Simulation summary

## C12H8Br2CuN2O5 (space group P-1)
r2SCAN+rVV10 results
NN H–O separation: 0.98 Å
NN H–C separation: 1.08 Å
NN C–O separation: 1.23 Å
NN N–C separation: 1.33 Å
NN C–Br separation: 1.89 Å
NN Cu–O separation: 1.92 Å

## rhombohedral CsRb2TlCl6 (space group R-3)
r2SCAN+rVV10 results
Cs 5p orbital occupancy per atom: 6.0
VBM-referenced center of mass of the occupied Cs 5p partial DOS: -5.82 eV
Rb 4p orbital occupancy per atom: 6.0
VBM-referenced center of mass of the occupied Rb 4p partial DOS: -8.38 eV
Tl 6s orbital occupancy per atom: 1.0
VBM-referenced center of mass of the occupied Tl 6s partial DOS: -5.24 eV

## orthorhombic La2OSe2 (space group Ibam)
r2SCAN results
bulk modulus: 74 GPa

## tetragonal Sr2NiPt3Si4 (space group P-4m2)
r2SCAN results
orbital-resolved DOS at EF for Sr 4d (eV⁻¹ per Sr atom): 0.44
orbital-resolved DOS at EF for Ni 3d (eV⁻¹ per Ni atom): 0.68
orbital-resolved DOS at EF for Pt 5d (eV⁻¹ per Pt atom): 0.26
orbital-resolved DOS at EF for Si 3p (eV⁻¹ per Si atom): 0.42